{"formula": "F2 Sn1", "sg": "C2/m, #12", "case": "119Sn nuclear gamma resonance (NGR) spectrum", "xc": "r2SCAN+rVV10", "Sn isomer shift relative to CaSnO3 or SnO2 [mm/s]": 3.66, "QS(Sn) [mm/s]": 1.84, "main component V_zz of the EFG tensor at Sn [×10²¹ V/m²]": -22.1, "Sn quadrupolar asymmetry parameter η_Q": 0.13}
{"formula": "RbSn2Br5", "sg": "I4/mcm", "case": "119Sn Mössbauer spectrum", "xc": "r2SCAN+rVV10", "Sn isomer shift relative to CaSnO3 or SnO2 [mm/s]": 3.95, "QS(Sn) [mm/s]": -1.13, "main component V_zz of the EFG tensor at Sn [×10²¹ V/m²]": 12.7, "Sn quadrupolar asymmetry parameter η_Q": 0.66}
{"formula": "Fe1 Hf1 Rh1 Sn1", "sg": "F-43m, #216", "case": "119Sn nuclear gamma resonance (NGR) spectrum", "xc": "r2SCAN", "Sn isomer shift relative to CaSnO3 or SnO2 [mm/s]": 1.21, "QS(Sn) [mm/s]": -0.04, "main component V_zz of the EFG tensor at Sn [×10²¹ V/m²]": 0.54, "Sn quadrupolar asymmetry parameter η_Q": 0.00}
{"formula": "Ag3 Al1 Sn1", "sg": "P21/m, #11", "case": "119Sn nuclear gamma resonance (NGR) spectrum", "xc": "r2SCAN", "Sn isomer shift relative to CaSnO3 or SnO2 [mm/s]": 2.20, "QS(Sn) [mm/s]": 0.72, "main component V_zz of the EFG tensor at Sn [×10²¹ V/m²]": -8.04, "Sn quadrupolar asymmetry parameter η_Q": 0.73}
{"formula": "Rh1 Sc1 Sn2", "sg": "Cmcm, #63", "case": "119Sn nuclear gamma resonance (NGR) spectrum", "xc": "r2SCAN", "Sn isomer shift relative to CaSnO3 or SnO2 [mm/s]": 1.74, "QS(Sn) [mm/s]": -1.18, "main component V_zz of the EFG tensor at Sn [×10²¹ V/m²]": 13.5, "Sn quadrupolar asymmetry parameter η_Q": 0.58}
{"formula": "SnBr4·5H2O", "sg": "C2/c, #15", "case": "119Sn nuclear gamma resonance (NGR) spectrum", "xc": "r2SCAN+rVV10", "Sn isomer shift relative to CaSnO3 or SnO2 [mm/s]": 0.73, "QS(Sn) [mm/s]": 0.32, "main component V_zz of the EFG tensor at Sn [×10²¹ V/m²]": -3.87, "Sn quadrupolar asymmetry parameter η_Q": 0.23}
{"formula": "Bi1 Pd5 Sn1", "sg": "P4/mmm, #123", "case": "119Sn nuclear gamma resonance (NGR) spectrum", "xc": "r2SCAN", "Sn isomer shift relative to CaSnO3 or SnO2 [mm/s]": 1.55, "QS(Sn) [mm/s]": 0.21, "main component V_zz of the EFG tensor at Sn [×10²¹ V/m²]": -2.54, "Sn quadrupolar asymmetry parameter η_Q": 0.00}
{"formula": "Ni5 Sn1 Y12", "sg": "Immm, #71", "case": "119Sn nuclear gamma resonance (NGR) spectrum", "xc": "r2SCAN", "Sn isomer shift relative to CaSnO3 or SnO2 [mm/s]": 1.66, "QS(Sn) [mm/s]": -0.39, "main component V_zz of the EFG tensor at Sn [×10²¹ V/m²]": 4.62, "Sn quadrupolar asymmetry parameter η_Q": 0.41}
{"formula": "B1 Sc2 Sn1 Zr1", "sg": "P4/mmm, #123", "case": "119Sn nuclear gamma resonance (NGR) spectrum", "xc": "r2SCAN", "Sn isomer shift relative to CaSnO3 or SnO2 [mm/s]": 1.60, "QS(Sn) [mm/s]": 0.05, "main component V_zz of the EFG tensor at Sn [×10²¹ V/m²]": -0.55, "Sn quadrupolar asymmetry parameter η_Q": 0.00}
{"formula": "Sn1 Y2 Zn2", "sg": "P4/mbm, #127", "case": "119Sn nuclear gamma resonance (NGR) spectrum", "xc": "r2SCAN", "Sn isomer shift relative to CaSnO3 or SnO2 [mm/s]": 1.67, "QS(Sn) [mm/s]": 0.68, "main component V_zz of the EFG tensor at Sn [×10²¹ V/m²]": -8.22, "Sn quadrupolar asymmetry parameter η_Q": 0.00}
{"formula": "Bi6 O12 Sn1", "sg": "R-3, #148", "case": "119Sn nuclear gamma resonance (NGR) spectrum", "xc": "r2SCAN", "Sn isomer shift relative to CaSnO3 or SnO2 [mm/s]": 0.16, "QS(Sn) [mm/s]": -0.28, "main component V_zz of the EFG tensor at Sn [×10²¹ V/m²]": 3.42, "Sn quadrupolar asymmetry parameter η_Q": 0.00}
{"formula": "Co1 In2 O6 Sn1", "sg": "R3, #146", "case": "119Sn nuclear gamma resonance (NGR) spectrum", "xc": "r2SCAN", "Sn isomer shift relative to CaSnO3 or SnO2 [mm/s]": 0.27, "QS(Sn) [mm/s]": -0.21, "main component V_zz of the EFG tensor at Sn [×10²¹ V/m²]": 2.58, "Sn quadrupolar asymmetry parameter η_Q": 0.00}
{"formula": "Ga2 La5 Sn2", "sg": "Cmce, #64", "case": "119Sn nuclear gamma resonance (NGR) spectrum", "xc": "r2SCAN", "Sn isomer shift relative to CaSnO3 or SnO2 [mm/s]": 1.98, "QS(Sn) [mm/s]": -0.96, "main component V_zz of the EFG tensor at Sn [×10²¹ V/m²]": 11.6, "Sn quadrupolar asymmetry parameter η_Q": 0.08}
{"formula": "Bi1 N1 Sc4 Sn1", "sg": "Cmcm, #63", "case": "119Sn nuclear gamma resonance (NGR) spectrum", "xc": "r2SCAN", "Sn isomer shift relative to CaSnO3 or SnO2 [mm/s]": 1.74, "QS(Sn) [mm/s]": 0.22, "main component V_zz of the EFG tensor at Sn [×10²¹ V/m²]": -2.70, "Sn quadrupolar asymmetry parameter η_Q": 0.07}
{"formula": "Ce1 Pt1 Sn1", "sg": "Pnma, #62", "case": "119Sn nuclear gamma resonance (NGR) spectrum", "xc": "r2SCAN", "Sn isomer shift relative to CaSnO3 or SnO2 [mm/s]": 1.73, "QS(Sn) [mm/s]": -0.73, "main component V_zz of the EFG tensor at Sn [×10²¹ V/m²]": 8.75, "Sn quadrupolar asymmetry parameter η_Q": 0.15}
{"formula": "Ag1 Ir1 S3 Sn1", "sg": "Cmcm, #63", "case": "119Sn nuclear gamma resonance (NGR) spectrum", "xc": "r2SCAN", "Sn isomer shift relative to CaSnO3 or SnO2 [mm/s]": 2.20, "QS(Sn) [mm/s]": 1.71, "main component V_zz of the EFG tensor at Sn [×10²¹ V/m²]": -20.5, "Sn quadrupolar asymmetry parameter η_Q": 0.17}
{"formula": "Mg3PtAl3Sn2", "sg": "P-62m", "case": "119Sn Mössbauer spectrum", "xc": "r2SCAN", "Sn isomer shift relative to CaSnO3 or SnO2 [mm/s]": 1.88, "QS(Sn) [mm/s]": -0.17, "main component V_zz of the EFG tensor at Sn [×10²¹ V/m²]": 2.06, "Sn quadrupolar asymmetry parameter η_Q": 0.00}
{"formula": "Ba1 Ge1 Ni1 Sn2", "sg": "I4mm, #107", "case": "119Sn nuclear gamma resonance (NGR) spectrum", "xc": "r2SCAN", "Sn isomer shift relative to CaSnO3 or SnO2 [mm/s]": 2.20, "QS(Sn) [mm/s]": -1.69, "main component V_zz of the EFG tensor at Sn [×10²¹ V/m²]": 20.3, "Sn quadrupolar asymmetry parameter η_Q": 0.02}
{"formula": "ZrRhPdSn", "sg": "F-43m", "case": "119Sn Mössbauer spectrum", "xc": "r2SCAN", "Sn isomer shift relative to CaSnO3 or SnO2 [mm/s]": 1.34, "QS(Sn) [mm/s]": 0.00}
{"formula": "Ba2 Fe1 O6 Sn1", "sg": "Fm-3m, #225", "case": "119Sn nuclear gamma resonance (NGR) spectrum", "xc": "r2SCAN", "Sn isomer shift relative to CaSnO3 or SnO2 [mm/s]": 0.24, "QS(Sn) [mm/s]": 0.00}
{"formula": "TiSnSe3", "sg": "P21/m", "case": "119Sn Mössbauer spectrum", "xc": "r2SCAN+rVV10", "Sn isomer shift relative to CaSnO3 or SnO2 [mm/s]": 3.20, "QS(Sn) [mm/s]": -0.68, "main component V_zz of the EFG tensor at Sn [×10²¹ V/m²]": 7.36, "Sn quadrupolar asymmetry parameter η_Q": 0.88}
{"formula": "Ga1 Sn1 V6", "sg": "Pm-3, #200", "case": "119Sn nuclear gamma resonance (NGR) spectrum", "xc": "r2SCAN", "Sn isomer shift relative to CaSnO3 or SnO2 [mm/s]": 1.47, "QS(Sn) [mm/s]": -0.13, "main component V_zz of the EFG tensor at Sn [×10²¹ V/m²]": 1.57, "Sn quadrupolar asymmetry parameter η_Q": 0.00}
{"formula": "Al4 Sn1 Te7", "sg": "Pmn21, #31", "case": "119Sn nuclear gamma resonance (NGR) spectrum", "xc": "r2SCAN+rVV10", "Sn isomer shift relative to CaSnO3 or SnO2 [mm/s]": 3.35, "QS(Sn) [mm/s]": 1.01, "main component V_zz of the EFG tensor at Sn [×10²¹ V/m²]": -11.0, "Sn quadrupolar asymmetry parameter η_Q": 0.80}
{"formula": "Ir1 Rh1 Sc1 Sn1", "sg": "I-4m2, #119", "case": "119Sn nuclear gamma resonance (NGR) spectrum", "xc": "r2SCAN", "Sn isomer shift relative to CaSnO3 or SnO2 [mm/s]": 1.30, "QS(Sn) [mm/s]": -0.06, "main component V_zz of the EFG tensor at Sn [×10²¹ V/m²]": 0.75, "Sn quadrupolar asymmetry parameter η_Q": 0.00}